With HSE06, we obtain for perovskite YScO₃(001) (film thickness 8.1 Å) a ⟨dNN⟩ of 2.089 Å, a distance between the top and bottom atomic planes of the slab of 7.059 Å and a shortest interatomic distance d_min of 2.003 Å. Calculations on Ti₂RhNiSb₂(112̄0) in R3m (film thickness 4.2 Å) with PBEsol yield a ⟨dNN⟩ of 2.394 Å, a distance between the top and bottom atomic planes of the slab of 2.582 Å and a shortest interatomic distance d_min of 2.295 Å.